Calculated properties

cubic Li3Sb by a calculation of effective masses (r2SCAN on HSE06's structure, without spin-orbit coupling) => hole effective mass in the lightest direction 0.36 m_e, maximum eigenvalue of the hole effective-mass tensor 0.36 m_e, energy separation between the highest and second-highest valence bands at the VBM k-point 0.32 eV, minimum energy separation to the next conduction band for states near the CBM 2.24 eV, smallest separation ΔE_min to the next band for near-edge hole states 0.00 eV
InTeI in P21/c by a calculation of effective masses (r2SCAN on HSE06+D3's structure, without spin-orbit coupling) => hole effective mass in the lightest direction 0.41 m_e, maximum eigenvalue of the hole effective-mass tensor 2.65 m_e, energy separation between the highest and second-highest valence bands at the VBM k-point 0.14 eV, minimum energy separation to the next conduction band for states near the CBM 0.11 eV, smallest separation ΔE_min to the next band for near-edge hole states 0.03 eV
2H-SnS2 in P-3m1 by a calculation of effective masses (r2SCAN on HSE06+D3's structure, without spin-orbit coupling) => hole effective mass in the lightest direction 0.31 m_e, maximum eigenvalue of the hole effective-mass tensor 4.14 m_e, energy separation between the highest and second-highest valence bands at the VBM k-point 0.61 eV, minimum energy separation to the next conduction band for states near the CBM 3.14 eV, smallest separation ΔE_min to the next band for near-edge hole states 0.21 eV, energy of the lowest opposite-spin conduction state above the conduction band minimum 0.00 eV
Li5Al3Si2P2 in P-4m2 by a calculation of effective masses (r2SCAN on HSE06's structure, without spin-orbit coupling) => hole effective mass in the lightest direction 0.29 m_e, maximum eigenvalue of the hole effective-mass tensor 0.61 m_e, energy separation between the highest and second-highest valence bands at the VBM k-point 0.00 eV, minimum energy separation to the next conduction band for states near the CBM 0.00 eV, smallest separation ΔE_min to the next band for near-edge hole states 0.00 eV, energy of the lowest opposite-spin conduction state above the conduction band minimum 0.00 eV
SbSBr in Pnma, #62 by a calculation of effective masses (r2SCAN on HSE06+D3's structure, without spin-orbit coupling) => hole effective mass in the lightest direction 0.62 m_e, maximum eigenvalue of the hole effective-mass tensor 1.29 m_e, energy separation between the highest and second-highest valence bands at the VBM k-point 0.39 eV, minimum energy separation to the next conduction band for states near the CBM 0.00 eV, smallest separation ΔE_min to the next band for near-edge hole states 0.23 eV, electron DOS effective mass m*de (limited, r2SCAN) 1.46 m_e
Ac2GeI2 in R-3m, #166 by r2SCAN+D4 => hole effective mass in the lightest direction 0.65 m_e, maximum eigenvalue of the hole effective-mass tensor 22.67 m_e, energy separation between the highest and second-highest valence bands at the VBM k-point 0.19 eV, mean conduction-band effective mass parallel to the layers 0.33 m_e
C2H in R-3m, #166 by a calculation of effective masses (r2SCAN on HSE06+D3's structure, without spin-orbit coupling) => hole effective mass in the lightest direction 0.48 m_e, energy separation between the highest and second-highest valence bands at the VBM k-point 0.00 eV, minimum energy separation to the next conduction band for states near the CBM 4.04 eV, smallest separation ΔE_min to the next band for near-edge hole states 0.00 eV
Mg2P2Se6 in R-3, #148 by a calculation of effective masses (r2SCAN on HSE06+D3's structure, without spin-orbit coupling) => hole effective mass in the lightest direction 0.65 m_e, energy separation between the highest and second-highest valence bands at the VBM k-point 0.45 eV, minimum energy separation to the next conduction band for states near the CBM 0.20 eV, smallest separation ΔE_min to the next band for near-edge hole states 0.25 eV, energy of the lowest opposite-spin conduction state above the conduction band minimum 0.00 eV, depth of the highest opposite-spin valence state below the valence band maximum 0.00 eV
CaIn2SnO6 in R3, #146 by a calculation of effective masses (r2SCAN on HSE06's structure, without spin-orbit coupling) => hole effective mass in the lightest direction 2.72 m_e, maximum eigenvalue of the hole effective-mass tensor 4.42 m_e, energy separation between the highest and second-highest valence bands at the VBM k-point 0.23 eV, r2SCAN minimum direct CB1–CB2 splitting near the CBM 3.95 eV, smallest separation ΔE_min to the next band for near-edge hole states 0.04 eV
BiTaO4 in C2/c by a calculation of effective masses (r2SCAN on HSE06's structure, without spin-orbit coupling) => hole effective mass in the lightest direction 0.569 m_e, maximum eigenvalue of the hole effective-mass tensor 2.334 m_e, energy separation between the highest and second-highest valence bands at the VBM k-point 0.76 eV
BaZnO2 in P3121, #152 by a calculation of effective masses (r2SCAN on HSE06's structure, without spin-orbit coupling) => hole effective mass in the lightest direction 4.44 m_e, maximum eigenvalue of the hole effective-mass tensor 4.97 m_e, energy separation between the highest and second-highest valence bands at the VBM k-point 0.06 eV, minimum energy separation to the next conduction band for states near the CBM 1.53 eV, smallest separation ΔE_min to the next band for near-edge hole states 0.00 eV, energy of the lowest opposite-spin conduction state above the conduction band minimum 0.00 eV
YZn2SbO6 in R3 by a calculation of effective masses (r2SCAN on HSE06's structure, without spin-orbit coupling) => hole effective mass in the lightest direction 6.07 m_e, maximum eigenvalue of the hole effective-mass tensor 6.38 m_e, energy separation between the highest and second-highest valence bands at the VBM k-point 0.03 eV, minimum energy separation to the next conduction band for states near the CBM 3.42 eV, smallest separation ΔE_min to the next band for near-edge hole states 0.00 eV